Simulation summary

zinc beryllium sulfide (Zn₂BeS₃) (No. 115), bands: hse06, direction: fastest, kelvin: 300, field: 100, length: 50 by ensemble Monte Carlo (on r2SCAN's valleys corrected by HSE06) => electron mobility along the field by Monte Carlo 320 cm²/(V s)
Hg₂GaTe₃I (No. 8), bands: hse06, direction: fastest, kelvin: 300, field: 100, length: 50 by ensemble Monte Carlo (on r2SCAN's valleys corrected by HSE06) => electron mobility along the field by Monte Carlo 780 cm²/(V s)
chalcopyrite magnesium silicon arsenide (No. 122), bands: hse06, direction: fastest, kelvin: 300, field: 100, length: 50, height: 0.05 by ensemble Monte Carlo (on r2SCAN's valleys corrected by HSE06, with an input set by hand) (remark: with an input chosen by hand) => electron mobility along the field by Monte Carlo 370 cm²/(V s)
LiBeP (F-43m), bands: hse06, direction: fastest, kelvin: 300, field: 100, length: 50, screening: 0.054 by ensemble Monte Carlo (on r2SCAN's valleys corrected by HSE06, with an input set by hand) (remark: with an input chosen by hand) => electron mobility along the field by Monte Carlo 660 cm²/(V s)
silver beryllium aluminum telluride (AgBe₂AlTe₄) (No. 82), bands: r2scan, direction: fastest, kelvin: 300, field: 100, length: 50 by Monte Carlo on r2SCAN's valleys => electron mobility along the field by Monte Carlo 420 cm²/(V s)
MgIn2SiP4 (I-4) by ensemble Monte Carlo (on r2SCAN's valleys corrected by HSE06) => electron mobility along the field by Monte Carlo 1100 cm²/(V s)
tetragonal silicon(IV) sulfide, bands: hse06, direction: fastest, kelvin: 300, field: 20, length: 50 by ensemble Monte Carlo (on r2SCAN's valleys corrected by HSE06) => electron mobility along the field by Monte Carlo 210 cm²/(V s)